Computed values

Q: What does HSE06 ΔSCF on r2SCAN+rVV10 geometries give for a surface Si atom (bonded to 3 Si, and to O of the adsorbate; 0.5 Å below the adsorbate-free surface's top heavy atom; one of 2 alike) beside intact adsorbed Ti(OMe)4 on pristine p(2×2)-reconstructed Si(100) with buckled dimers (coverage 0.85 × 10¹⁴ cm⁻²) (remark: its lab check passed, but had no case like this)?
A: The Si 2p3/2 XPS binding energy referred to the vacuum level of the surface before adsorption and calibrated to a single measured peak is 105.13 eV and the EB(Si 2p3/2) − EB(substrate Si 2p3/2) is 0.84 eV.